When anatase-type NOTa is calculated with DFT (r2SCAN) (remark: signs depend on the cell's orientation), the Pockels coefficient (r13) is -7.81 pm/V, the Pockels coefficient (r51) is -6.85 pm/V and the Pockels coefficient (r33) is -2.41 pm/V.
We ran r2SCAN+U on monoclinic Ba₃O₉VZr₂ [C2/m] and found that its rms displacement along one axis at 0 K (Ba) is 0.035 Å, its rms displacement along one axis at 0 K (Zr) is 0.031 Å, its rms displacement along one axis at 0 K (V) is 0.037 Å and its rms displacement along one axis at 0 K (O) is 0.059 Å.